{"compound": "CuAg3Nb4O12", "space_group": "P1", "method": "r2SCAN", "heat of formation [eV/atom]": -2.12}
{"compound": "Pt2ZnSi2", "space_group": "C2/m", "method": "HSE06", "remark": "doubtful: it includes the strain energy of another functional's geometry", "heat of formation [eV/atom]": -0.63}